Pbcn TiO2 (100) slab model (α-PbO2 prototype, 5 cation layers, no substrate), clean slab, indexed to a 4.5 × 5.5 × 4.9 Å bulk cell by HSE06 on r2SCAN+rVV10 geometries (remark: not checked against measurements) -> surface formation energy (mean of both faces) 1.29 J/m2, size of the vacuum-level shift from one face to the other 0.00 eV
vanadium trialuminide [No. 139], (103) face, outer planes as cut: V/Al/Al/Al at depths of 0.0/0.6/1.1/1.7 Å, axes: 3.8 × 3.8 × 8.3 Å by r2SCAN+rVV10//rev-vdW-DF2 (remark: not checked against measurements) -> surface formation energy (at mid-range chemical potentials) 2.68 J/m2
titanium trialuminide [No. 139], (103) face, outer planes as cut: Ti/Al/Al/Al at depths of 0.0/0.6/1.1/1.7 Å, axes: 3.8 × 3.8 × 8.6 Å by rev-vdW-DF2 (remark: not checked against measurements) -> surface formation energy (at mid-range chemical potentials) 2.63 J/m2, surface formation energy (Al-poor limit) 2.50 J/m2, surface formation energy (Al-rich limit) 2.76 J/m2
scandium monosilicide [No. 63], (131) face, outer planes as cut: Si2/Sc/Sc/Si2 at depths of 0.0/0.4/1.7/2.1 Å, axes: 4.0 × 9.9 × 3.7 Å by rev-vdW-DF2 (remark: not checked against measurements) -> surface formation energy (at mid-range chemical potentials) 1.98 J/m2, surface formation energy (Si-poor limit) 2.23 J/m2, surface formation energy (Si-rich limit) 1.72 J/m2
a free-standing (001) film of 3 cation layers cut from polar orthorhombic (Pca21) ZrO2, polar axis c, with 1 × (F⁻ added on the positive face and O replaced by F on the negative face) per 27 Å² cell by PBEsol on r2SCAN+rVV10 geometries (remark: not checked against measurements) -> surface formation energy (mean of both faces, relative to the crystal and free HF and H2O at 0 K) 0.96 J/m2, E − E_ref (ref.: bulk monoclinic P21/c with isolated HF and H2O at 0 K) 584.9 meV per cation, E_rel of the parent crystal (reference: bulk monoclinic P21/c) 52.3 meV per cation, difference in vacuum energy level, positively poled face minus negatively poled face -1.28 eV
a free-standing (0001) film of 2 cation layers cut from wurtzite (P63mc) GaN, 2×2 cell, with 3 × (OH⁻ added on the positive face and H⁺ added on the negative face) per 35 Å² cell by one-shot HSE06 on r2SCAN+rVV10 orbitals and geometries (remark: not checked against measurements) -> surface formation energy (mean of both faces, relative to the crystal and free H2O at 0 K) 0.21 J/m2, 0 K formation energy E_form relative to wurtzite bulk (P63mc) and H2O(g) 114.7 meV per cation
slab model of the orthorhombic Pca21 Hf0.5Zr0.5O2 (011) surface (free-standing, 8 cation layers), polarization along the c axis, alternating Hf/Zr layers, per 37 Å² surface cell: 2 adsorbed H2O per side, 1 H⁺ moved from the positive to the negative side by r2SCAN+rVV10 (remark: not checked against measurements) -> surface formation energy (mean of both faces, relative to the crystal and free H2O at 0 K) 0.42 J/m2, excess energy over the bulk monoclinic (P21/c) polymorph and free H2O molecules at 0 K 160.5 meV per cation, E_rel of the parent crystal (reference: bulk monoclinic P21/c) 38.7 meV per cation
moly disilicide [No. 139], (103) face, axes: 3.2 × 3.2 × 7.9 Å by optB88-vdW//rev-vdW-DF2 (remark: not checked against measurements) -> surface formation energy 2.28 J/m2
ruthenium monoaluminide [No. 221], (2 -1 1) facet, unreconstructed, vicinal to Al-ended (100), lowest-energy edge termination in PBEsol at midway chemical potentials, whose least coordinated atom is Al with 6 neighbours, stoichiometric by LDA on rescaled PBEsol geometries (remark: not checked against measurements) -> surface formation energy (chemical potentials midway between the pure elements' limits) 2.15 J/m2
a free-standing (101) film of 8 cation layers cut from polar orthorhombic (Pca21) HfO2, polar axis c, with 4 H2O taken up on each face and 1 × (H⁺ taken off on the positive face and H⁺ added on the negative face) per 36 Å² cell by r2SCAN+rVV10 (remark: not checked against measurements) -> surface formation energy (mean of both faces, relative to the crystal and free H2O at 0 K) -0.50 J/m2, excess energy over the bulk monoclinic (P21/c) polymorph and free H2O molecules at 0 K -97.1 meV per cation, E_rel of the parent crystal (reference: bulk monoclinic P21/c) 44.8 meV per cation, energy change per cell on H2O uptake, relative to the bare film (negative if favourable) -13.037 eV
Cu [Fm-3m], (111) surface, unreconstructed by r2SCAN+rVV10 on rescaled PBEsol geometries (remark: not checked against measurements) -> surface formation energy 1.82 J/m2 [measured: Cu (Fm-3m): mean surface energy = 1.725 J/m² (crystal-vapour)]
cobalt monosilicide [No. 198], (201) face, outer planes as cut: Si/Si/Si/Si at depths of 0.0/0.3/0.6/0.9 Å by optB88-vdW//rev-vdW-DF2 (remark: not checked against measurements) -> surface formation energy (at mid-range chemical potentials) 2.18 J/m2
free-standing (001)-cut membrane of rutile-structured SnO2 (P42/mnm) comprising 8 cationic layers, without adsorbed species by LDA on r2SCAN+rVV10 geometries (remark: not checked against measurements) -> surface formation energy (mean of both faces) 2.23 J/m2, excess energy over the rutile-type (P42/mnm) bulk crystal 782.9 meV per cation, size of the vacuum-level shift from one face to the other 0.00 eV
rhodium monosilicide [No. 62], (101) face, outer planes as cut: Si/Si/Rh2/Rh2 at depths of 0.0/0.5/0.7/2.4 Å, axes: 5.6 × 3.1 × 6.4 Å by RPBE//rev-vdW-DF2 (remark: not checked against measurements) -> surface formation energy 1.62 J/m2
nickel disilicide [No. 225], (111) face, outer planes as cut: Si/Si/Ni/Si at depths of 0.0/1.6/2.4/3.1 Å by RPBE//rev-vdW-DF2 (remark: not checked against measurements) -> surface formation energy (at mid-range chemical potentials) 1.23 J/m2
Ru [P63/mmc], (3-1-20) surface, unreconstructed, terrace ending in a close pair of planes, vicinal to (10-10), lowest-energy edge termination in PBEsol, whose least coordinated atom is Ru with 7 neighbours by RPBE on rescaled PBEsol geometries (remark: not checked against measurements) -> surface formation energy 3.06 J/m2
pentamolybdenum trisilicide [No. 140], (101) face, outer planes as cut: Si/Mo/Mo/Si at depths of 0.0/0.4/1.1/1.5 Å, axes: 9.7 × 9.7 × 4.9 Å by optB88-vdW//rev-vdW-DF2 (remark: not checked against measurements) -> surface formation energy (at mid-range chemical potentials) 2.41 J/m2
nickel monosilicide [No. 62], (102) face, outer planes as cut: Ni/Ni/Si/Ni at depths of 0.0/0.6/1.2/1.3 Å, axes: 5.2 × 3.4 × 5.6 Å by RPBE//rev-vdW-DF2 (remark: not checked against measurements) -> surface formation energy (at mid-range chemical potentials) 1.83 J/m2
titanium monosilicide [No. 62], (201) face, outer planes as cut: TiSi/Si/Si/TiSi at depths of 0.0/0.6/0.9/1.5 Å, axes: 6.5 × 3.6 × 5.0 Å by rev-vdW-DF2 (remark: not checked against measurements) -> surface formation energy (at mid-range chemical potentials) 2.71 J/m2, surface formation energy (Si-poor limit) 2.79 J/m2, surface formation energy (Si-rich limit) 2.63 J/m2
Rh2Si [No. 62], (102) face, outer planes as cut: Rh/Rh/Si/Si at depths of 0.0/0.5/0.7/0.9 Å, axes: 5.5 × 3.9 × 7.4 Å by RPBE//rev-vdW-DF2 (remark: not checked against measurements) -> surface formation energy (at mid-range chemical potentials) 1.76 J/m2
aluminium [No. 225], (501) face, vicinal to (100), no surface reconstruction by LDA on rescaled PBEsol geometries (remark: not checked against measurements) -> surface formation energy 1.17 J/m2 [measured: Al (Fm-3m): mean surface energy = 1.08 J/m² (polycrystal)]
nickel monoaluminide [No. 221], (3 -1 1) facet, unreconstructed, vicinal to Al-ended (100), second lowest-energy edge termination in PBEsol at midway chemical potentials, whose least coordinated atom is Al with 6 neighbours, stoichiometric by LDA on rescaled PBEsol geometries (remark: not checked against measurements) -> surface formation energy (chemical potentials midway between the pure elements' limits) 2.29 J/m2
free-standing (10-11) film of 6 cation layers cut from hexagonal (P-3m1) La2O3, clean slab, indexed to a 3.9 × 3.9 × 6.1 Å bulk cell by LDA on r2SCAN+rVV10 geometries (remark: not checked against measurements) -> surface formation energy (mean of both faces) 1.32 J/m2, energy relative to the bulk hexagonal (P-3m1) phase 374.6 meV per cation, size of the vacuum-level shift from one face to the other 0.01 eV
tantalum disilicide [No. 181], (11-20) face, outer planes as cut: Si2/Ta2Si2/TaSi2/Si2 at depths of 0.0/0.1/1.3/2.4 Å by rev-vdW-DF2 (remark: not checked against measurements) -> surface formation energy 2.25 J/m2